Computed values

r2SCAN gives the (0001) surface of ScTiSbO6 (P-31c) (ending in half a plane of Sc over 3 O, from the bulk band edges) an ionization energy of 8.6 eV.

r2SCAN predicts that the cubic Ta3TiN4(211) surface (No. 221) (N (out of Ta2N2) termination above TiTaN2 and, on the other side, Ta2N (out of Ta2N2) termination above TiTaN2) has a mean surface energy of 1.87 J/m² and a mean tensile surface stress averaged over directions of 1.4 N/m.

HSE06 predicts that Al(Mg) in orthorhombic SnMgN2 (No. 33) has a transition level above valence band (+1/0) of 2.24 eV and a transition level below conduction band (+1/0) of 0.03 eV.

HSE06 predicts that Sb vacancy in Al8SbAs7 (F-43m) (remark: further charges may be stable) has a transition level above valence band (+3/+1) of 0.10 eV, a transition level below conduction band (+3/+1) of 1.60 eV, a transition level above valence band (+1/-1) of 1.16 eV and a transition level below conduction band (+1/-1) of 0.53 eV.

r2SCAN+rVV10 with HSE06 band edges predicts that Br(Se) in monoclinic Tl3BSe3 (No. 11) (Wyckoff position 4f (0.25, 0.58, 0.17), growth conditions most favorable for the defect) has a formation energy with Fermi level in mid gap of 1.10 eV.

r2SCAN with HSE06 band edges predicts that Ga on Be's site in CuBeGaSe3 (Cm) (in the growth that favours it most) (remark: further charges may be stable) has a formation energy with Fermi level in mid gap of 0.68 eV.

HSE06 predicts that the (Si(Ga)–Va(In)) defect complex in monoclinic ZnGaInO4 (No. 10) (chemically ordered alloy) (remark: Si_Ga–v_In can rearrange into a lower defect) has a binding energy (positive if they attract) (Fermi level at mid-gap) of 1.03 eV and a binding energy (positive if they attract) (Fermi level at the conduction band's bottom) of 1.03 eV.

HSE06 predicts that the (100) surface of Cs2ZnCl4 (Pnma) (ending in Cs over 2 Cl, Cl, Zn and Cs, from the bulk band edges) has an ionization energy of 7.7 eV.